Calculated properties

Q: What does hybrid DFT (HSE06) give for aluminum-site rhenium in alpha-Al₂O₃ in No. 167 (charge +2, spin 1, about C1 symmetry, nucleus: Al with 6 O at 1.84 to 1.96 Å, 3.33 Å from the atom with the most spin, the lower in axial coupling's size of 2 such)?
A: The ²⁷Al nuclear quadrupole coupling constant (NQCC) is -1.62 MHz, the electric field gradient asymmetry parameter is 0.71, the Voronoi atomic spin population ρ is 0.005 electrons, the PAW-sphere s spin population of the atom is 0.002 electrons, the local p-channel spin population (PAW-sphere projection) is 0.002 electrons and the integrated d spin density inside the atomic PAW sphere is 0.001 electrons.